Simulation summary

- Zr4WC5 (space group No. 166), neutral W-on-Zr antisite (site 1 of 2), 30-atom simulation cell: WC electronic DOS in a window of about ±0.4 eV centered on the Fermi energy 0.253 states/eV per atom
- ZnCd3S3Se (space group No. 38): PBE+D3 directional harmonic mean hole mass ⟨1/mh*⟩⁻¹ 0.266 mₑ, frequency of the highest optical mode at Γ in the computed cell 298.3 cm^-1